CuSn2S4 (I41/amd, No. 141), substitutional Zn on the Cu site, 1 of 4 replaced; GGA-PBEsol; density of states within about 0.4 eV of the Fermi energy: 0.396 states/eV per atom
VNi2Si3 (P-4m2, No. 115), neutral Si-on-vanadium antisite, 24-atom simulation cell; OFR2; density of states within about 0.4 eV of the Fermi energy: 0.494 states/eV per atom; spin polarisation of the electronic states near the Fermi level: 25.97 %; total spin magnetic moment of the cell: 2.054 μB; max. atomic spin moment ms: 1.063 μB
Fe2Co3Ni2, (100) film, about 8 Å thick, orientation given in the ordered crystal's axes, with manganese in place of the outermost iron; HSEsol; density of states within about 0.2 eV of the Fermi energy: 0.309 states/eV per atom; spin polarisation of the electronic states near the Fermi level: -9.52 %; max. atomic spin moment ms: 4.176 μB
SrLa3LiMg (I4/mmm, No. 139); r²SCAN; formation energy from the elements: 0.06 eV atom⁻¹
ordered Y3In0.75Al0.25 (P4/mmm, No. 123), substitutional Tl on the In site (site 2 of 2), 1 of 6 replaced; GGA-PBEsol; ΔE_sub: 0.26 eV
YAuSi (Cmc21, No. 36); r²SCAN; Debye temperature derived from elastic moduli: 293.5 K
CaGa4O7 (C2/c, No. 15), substitutional W on the Ga site (site 2 of 2), 1 of 8 replaced; GGA-PBEsol; calculated widest gap in the density of states around EF: 2.281 eV; calculated ε(lowest unoccupied) − ε(highest occupied): 0.037 eV
Zn2HfGeO6 (R3, No. 146); HSE; E_mix (ref. ZnGeO3 and ZnHfO3, both R-3): 32.42 meV per atom